formula & symmetry & case & theory & remark & result \\
\hline
tetragonal MnPt$_{4}$Fe$_{5}$ & P4/mmm & - & DFT-PBEsol & - & D(E) averaged from about 0.2 eV below to about 0.2 eV above E$_{F}$ 0.767 states/eV per atom; electron spin polarization in an energy window around E$_{F}$ 5.38 %; highest spin moment of any atom 2.989 μB \\
trigonal Cr$_{3}$Ti$_{3}$C$_{4}$ & P3m1 & - & mBEEF & - & D(E) averaged from about 0.2 eV below to about 0.2 eV above E$_{F}$ 0.400 states/eV per atom; electron spin polarization in an energy window around E$_{F}$ 38.34 %; highest spin moment of any atom 2.298 μB \\
Mg2PtAl & P63/mmc & - & DFT-r2SCAN & - & D(E) averaged from about 0.2 eV below to about 0.2 eV above E$_{F}$ 0.265 states/eV per atom \\
rhombohedral MoHf$_{4}$ & R$\bar{3}$m & - & DFT-PBEsol & - & D(E) averaged from about 0.2 eV below to about 0.2 eV above E$_{F}$ 0.884 states/eV per atom \\
tetragonal AlCu$_{4}$Sc$_{5}$ & P4/mmm & - & r²SCAN+D3(BJ)-ATM & - & D(E) averaged from about 0.2 eV below to about 0.2 eV above E$_{F}$ 0.650 states/eV per atom \\
trigonal ordered Cs$_{1.5}$Rb$_{1.5}$Bi & P3m1 & - & DFT-PBEsol & - & D(E) averaged from about 0.2 eV below to about 0.2 eV above E$_{F}$ 0.551 states/eV per atom \\
hexagonal Pd$_{3}$V & P6$_{3}$/mmc & - & DFT-PBEsol & - & D(E) averaged from about 0.2 eV below to about 0.2 eV above E$_{F}$ 0.897 states/eV per atom; highest spin moment of any atom 1.073 μB \\
orthorhombic HgPbSe$_{2}$ & Amm2 & at p = 4 GPa & r²SCAN+rVV10 & - & D(E) averaged from about 0.2 eV below to about 0.2 eV above E$_{F}$ 0.239 states/eV per atom; ⟨v$_{F}$⟩ 5.141 10⁵ m/s \\
TiSb & P213 & - & DFT-HSE06 & - & D(E) averaged from about 0.2 eV below to about 0.2 eV above E$_{F}$ 0.373 states/eV per atom; polycrystalline shear modulus in the Voigt-Reuss-Hill approximation 59.66 GPa; VRH-averaged elastic modulus E 153.3 GPa; elastic constant C$_{11}$ 218.7 GPa; elastic constant C$_{12}$ 68.49 GPa; elastic constant C$_{44}$ 51.12 GPa \\
rhombohedral CrNb$_{3}$C$_{3}$ & R3m & - & WC & - & D(E) averaged from about 0.2 eV below to about 0.2 eV above E$_{F}$ 0.306 states/eV per atom \\
tetragonal Co$_{2}$CdAsP & I4mm & - & DFT-r2SCAN & - & D(E) averaged from about 0.2 eV below to about 0.2 eV above E$_{F}$ 0.325 states/eV per atom; electron spin polarization in an energy window around E$_{F}$ 24.63 %; highest spin moment of any atom 0.690 μB \\
hexagonal Au$_{2}$Ca & P6/mmm & - & HSE12s & - & D(E) averaged from about 0.2 eV below to about 0.2 eV above E$_{F}$ 0.273 states/eV per atom \\
tetragonal Al$_{5}$Co$_{2}$Ta & I4/mmm & at p = 3 GPa & HISS+SOC & - & D(E) averaged from about 0.2 eV below to about 0.2 eV above E$_{F}$ 0.099 states/eV per atom \\
tetragonal Hg$_{4}$AgBa$_{2}$Sb$_{3}$ & P$\bar{4}$m2 & in the unit cell of Ba$_{2}$AgAu$_{4}$Sb$_{3}$ & DFT-PBEsol & doubtful & D(E) averaged from about 0.2 eV below to about 0.2 eV above E$_{F}$ 0.370 states/eV per atom \\
rhombohedral ordered Al$_{0.5}$Ga$_{0.5}$ & R$\bar{3}$m & -1% biaxial strain parallel to (0001) & DFT-PBEsol & - & D(E) averaged from about 0.2 eV below to about 0.2 eV above E$_{F}$ 0.398 states/eV per atom; ⟨v$_{F}$⟩ 14.01 10⁵ m/s \\
MnCo4Al5 & P4/mmm & +1.5% uniaxial strain along [100] & DFT-PBEsol & - & D(E) averaged from about 0.2 eV below to about 0.2 eV above E$_{F}$ 0.480 states/eV per atom; electron spin polarization in an energy window around E$_{F}$ -22.95 %; highest spin moment of any atom 1.929 μB; strain energy per atom 1.805 meV/atom; tension-positive uniaxial stress 3.107 GPa \\
monoclinic CuPt & C2 & under biaxial strain of -3.6% in the (100) plane, other dimensions fixed & DFT-PBEsol & doubtful: the k-mesh, or the interpolation on it, may be too coarse & D(E) averaged from about 0.2 eV below to about 0.2 eV above E$_{F}$ 0.631 states/eV per atom \\
Sb2S2Te & I4/mmm & - & AM05 & - & D(E) averaged from about 0.2 eV below to about 0.2 eV above E$_{F}$ 0.332 states/eV per atom \\
orthorhombic CuBa$_{2}$O$_{3}$ & Immm & uniaxially strained by +2.4% along [010], zero transverse strain & DFT-PBEsol & - & D(E) averaged from about 0.2 eV below to about 0.2 eV above E$_{F}$ 0.119 states/eV per atom; strain energy per atom 4.047 meV/atom; tension-positive uniaxial stress 3.468 GPa \\
WCo2 & C2/m & at 12 GPa & DFT-HSE06 & - & D(E) averaged from about 0.2 eV below to about 0.2 eV above E$_{F}$ 0.572 states/eV per atom \\
trigonal AgCu$_{4}$Ir & P3m1 & uniaxial [11$\bar{2}$0] strain of +3% & DFT-HSE06 & doubtful: the average over energy may be far from the value at the Fermi level itself, and can even change the other way & D(E) averaged from about 0.2 eV below to about 0.2 eV above E$_{F}$ 0.383 states/eV per atom \\
hexagonal WV$_{2}$CrN$_{4}$ & P$\bar{6}$m2 & uniaxially strained by +3% along [0001], zero transverse strain & DFT-r2SCAN & - & D(E) averaged from about 0.2 eV below to about 0.2 eV above E$_{F}$ 0.591 states/eV per atom; strain energy per atom 20.24 meV/atom; tension-positive uniaxial stress 23.96 GPa \\
rhombohedral Al$_{4}$PtRu$_{2}$ & R$\bar{3}$m & - & vdW-DF3-opt1 & - & D(E) averaged from about 0.2 eV below to about 0.2 eV above E$_{F}$ 0.431 states/eV per atom \\
tetragonal Ga$_{2}$Mg & I4/mmm & - & DFT-PBEsol & - & D(E) averaged from about 0.2 eV below to about 0.2 eV above E$_{F}$ 0.372 states/eV per atom; polycrystalline shear modulus in the Voigt-Reuss-Hill approximation 11.02 GPa; VRH-averaged elastic modulus E 30.96 GPa; elastic constant C$_{11}$ 78.32 GPa; elastic constant C$_{12}$ 36.57 GPa; elastic constant C$_{13}$ 41.40 GPa \\